We ran DFT-r2SCAN on CdI2-type HfS2 (+1.5% biaxial strain in the (0001) plane) and found that its orientationally averaged effective hole mass (harmonic average) is 0.677 m0.